crystal & space group & case & functional & remark & result & experimental value \\
\hline
Y-Cu-In-Ga compound Y$_2$Cu$_3$InGa$_4$ & C222 & zinc dopant on a gallium site (site 1 of 3), 1 in every 12 substituted & DFT-PBEsol & - & DOS within ~0.4 eV of E$_F$ 0.392 states/eV per atom & - \\
LiNbO2 & P63/mmc & - & PBEsol+SOC & - & calculated largest E$_g$ near the Fermi energy 2.080 eV; calculated energy separation between the highest filled and lowest empty states 1.588 eV & - \\
platinum nickel silver oxide (PtNi$_2$Ag$_3$O$_6$) & C2/m & (010)-oriented surface, 4.5 Å thick & PET-OMat-S (machine-learned potential) & - & γ$_{surf}$ 0.8 J m⁻² & - \\
Ba-Ir-Ni-Cu compound BaIrNiCu & R3m & - & DFT-PBEsol & - & E$_{form}$ -0.1 eV/atom & - \\
Co2ZnAl3 & P4/mmm & (101) surface, 10.9 Å film & HSEsol & - & calculated bandgap energy 0.0 eV & - \\
barium nickel palladium phosphide (Ba$_2$NiPd$_3$P$_8$) & P$\bar{4}$m2 & - & DFT-HSE06 & - & calculated bandgap energy 0.0 eV & - \\
ZnCd$_5$S$_5$Te & Cm & indium dopant on a cadmium site (site 2 of 5), 20% In substitution & DFT-HSE06 & - & calculated largest E$_g$ near the Fermi energy 0.925 eV; calculated energy separation between the highest filled and lowest empty states 0.000 eV & - \\
Sc4PtIn3 & P4/mmm & - & DFT-PBEsol & without LO-TO splitting & highest optical phonon frequency at Γ 228 cm^-1 & - \\
ZnMg$_2$S$_2$Se & Cmc2$_1$ & (110)-oriented surface, 6.0 Å thick & vdW-DF-cx & - & valence band maximum below the vacuum level 6.2 eV & - \\
silver indium sulfide (AgInS$_2$) & Pna2$_1$ & (100)-oriented surface, 7.0 Å thick & r2SCAN+D4 & - & valence band maximum below the vacuum level 6.1 eV & - \\
Ta-Pd-Cu compound TaPd$_6$Cu$_5$ & Cmmm & (010)-oriented surface, 5.9 Å thick & DFT-HSE06 & doubtful: it includes the strain energy of another functional's geometry & γ$_{surf}$ 1.4 J m⁻² & - \\
copper chromium selenide (Cu$_2$CrSe$_4$) & I$\bar{4}$2m & neutral chromium-on-copper antisite defect, 35-site supercell & rVV10 & - & cell spin magnetic moment 1 μB; largest single-site spin moment (m$_{max}$) 1.042 μB & - \\
Ba-Ca compound Ba$_2$Ca$_7$ & P$\bar{3}$1m & - & DFT-PBEsol & - & E$_{form}$ 0.0 eV/atom & - \\
strontium yttrium rhodium antimonide (Sr$_2$YRh$_4$Sb$_3$) & P$\bar{4}$m2 & neutral strontium self-interstitial, 30-site supercell & DFT-r2SCAN & - & largest host-atom relaxation distance 1.061 Å & - \\
gallium antimonide (GaSb) & P4$_2$/mnm & - & DFT-HSE06 & - & calculated minimum direct band gap 0.779 eV & GaSb (sphalerite, F-43m): band gap = 0.72 eV (at Γ) \\
Mn-Au-Ag compound MnAu$_2$Ag & I$\bar{4}$m2 & (100)-oriented surface, 4.0 Å thick & DFT-r2SCAN & - & vacuum work function 4.5 eV & - \\
GeAs$_2$Te$_4$ & R$\bar{3}$m & scandium dopant on a tellurium site (3-fold site), 1 in every 16 substituted & rVV10 & doubtful & substitution energy E$_{sub}$ -1.3 eV & - \\
BiTe2Br4 & P-1 & Se substituting for Te (site 2 of 2), 1 in 8 & DFT (LDA) & doubtful: it includes the strain energy of another functional's geometry & substitution energy E$_{sub}$ -0.1 eV & - \\
Fe-Co-Pt compound Fe$_5$Co$_7$Pt$_2$ & C2/m & neutral platinum monovacancy, relative to the pure elements, supercell of 28 atoms & DFT-PBEsol & doubtful: it relaxed to a cell whose proportions differ from the given one's by over 8% & ΔE$_f$ 1.6 eV & - \\
copper antimonide (Cu$_5$Sb) & - & (010) film, approximately 8 Å thick, with As on the outermost Sb sites & DFT-r2SCAN & - & vacuum work function 4.5 eV & - \\
CaMgSn & P4/nmm & As substituting for Sn, 1 in 8 & PBEsol+D3 & doubtful: it includes the strain energy of another functional's geometry & substitution energy E$_{sub}$ -0.5 eV & - \\
Ir-In-Al compound Ir$_3$InAl$_2$ & P4/mmm & (110)-oriented surface, 8.4 Å thick & MS1 & - & vacuum work function 5.0 eV & - \\
Pd-Zn-In compound Pd$_2$ZnIn & Fm$\bar{3}$m & (110)-oriented surface, 8.9 Å thick & r2SCAN+D3(BJ) & - & vacuum work function 4.7 eV & - \\
barium iridium oxide (Ba$_3$IrO$_6$) & - & (010) film, around 12 Å in thickness, indices relative to the ordered structure's axes & DFT-r2SCAN & not the ground state & largest single-site spin moment (m$_{max}$) 1.350 μB & - \\